Calculated properties

LiWSbO6 (No. 60) was studied in r2SCAN, where its formation energy equals -2.00 eV per atom.

fresnoite (Ba2TiSi2O8) was studied in HSE06, where its calculated minimum direct band gap equals 5.93 eV and its calculated E_gap with SO coupling equals 5.85 eV.